Computed values

A random substitutional alloy of Pt3In0.25Zn0.75 in Pm-3m was studied in r²SCAN, where its mixing enthalpy equals 7.4 meV per atom, its interaction parameter Ω equals 0.158 eV per shared site, its theoretical density equals 18.18 g/cm³ and its volume expansion relative to Vegard's rule equals 0.2 %.